Calculated properties

- BLiO4Si (space group P1, No. 1): r²SCAN computed band gap 7.26 eV
- B4TaTi (space group P6/mmm, No. 191): GGA-PBE computed band gap 0.00 eV
- Cd3P2 (space group P42/nmc): r2SCAN+rVV10 computed band gap 0.00 eV; vs expt.: Cd3P2 (tetragonal, P42/nmc): band gap = 0.5 eV (approximate value)
- Al2Au2Cs (space group I4/mmm, No. 139): GGA-PBE computed band gap 0.00 eV
- NiSSe (space group P2/m, No. 10): r²SCAN computed band gap 0.00 eV
- AgK2O2Rb (space group Pnnm, No. 58): HSE computed band gap 2.90 eV
- TlTaSBr4 (space group C2): vdW-DF-cx computed band gap 1.74 eV
- Ba2PbSnO6 (space group Fm-3m): HSE computed band gap 0.88 eV
- AlGeNa (space group P4/nmm, No. 129): HSE computed band gap 0.00 eV
- FeScAs2O8 (space group P2/m): r2SCAN+U computed band gap 1.63 eV
- CuFeLa2O6 (space group P21/c, No. 14): r2SCAN+U computed band gap 0.79 eV
- Br3CdRb (space group P63/mmc, No. 194): HSE computed band gap 3.97 eV